* monoclinic HfO$_{2}$, $\mathrm{Ba_{Hf}}$-$\mathrm{F_{O}}$ pair, charge -3, on the O site with 3 Hf at 2.04 to 2.14 Å, atom: Ba with 8 O at 2.37 to 3.33 Å and 1 F at 2.51 Å, part of the defect: HSE06 ΔSCF on r²SCAN geometries (remark: such values missed their lab check, which had only other elements) Ba 3d core-level shift with respect to Ba_Hf in the -2 charge state 0.06 eV